## bare (110)-oriented molybdenum surface, surface Mo atom (bonded to 10 Mo, and to Cl of the adsorbate; level with the adsorbate-free surface's top heavy atom; one of 6 alike) beside the adsorbed product of the step MoOCl4 → MoOCl3* + Cl*, coverage 0.89 per nm²
r²SCAN ΔSCF on r²SCAN+rVV10 geometries results
remark: its lab check passed, but had no case like this; the product may have lower forms
Mo 3d5/2 binding energy (referenced to the Fermi level, calibrated to one measured line): 227.76 eV
Mo 3d5/2 core-level shift with respect to the substrate line: -0.14 eV
initial-state term of ΔE_B(Mo 3d5/2) relative to the substrate line: 0.00 eV
final-state (screening) contribution to the Mo 3d5/2 binding energy shift from the substrate line: -0.14 eV